Within r2SCAN, from the optical spectrum, Ca4ScN3 [R-3m, #166] is found to have an ωp,intra of 2.67 eV.

CsGeSe2 [C2/m, #12] was studied in r2SCAN+rVV10, where its volumetric mass density equals 4.29 g/cm³, its energy above the convex hull of competing phases equals 45 meV atom⁻¹ and its cohesive energy per atom equals 3.40 eV/atom.